r2SCAN predicts that a Zn atom (bonded to 4 O at 1.92 to 1.99 Å) in amorphous ternary oxide containing gallium and zinc in a mole ratio of 1 to 5 (undefected host, quenched structure no. 5) (remark: such values missed their lab check; a learned potential made the glass) has a quadrupole coupling C_Q of ⁶⁷Zn of 10.8 MHz and a field-gradient asymmetry η of 0.40. r2SCAN+rVV10 predicts that the reaction O-VO(OiPr)2* + H2O → O-V(OH)2(OiPr)2* (addition across a double bond; following O-H* + VO(OiPr)3 → O-VO(OiPr)2* + iPrOH; the grafted V is bonded to one O of the surface) on α-cristobalite SiO₂(101) with single silanols (one OH per surface Si) at 4.9 per nm² (surface cell area 1.63 nm²) has a length of the new V-O bond in the product of 1.89 Å, a length of the new H-O bond in the product (shorter of two) of 0.98 Å and a length of the new H-O bond in the product (longer of two) of 1.00 Å.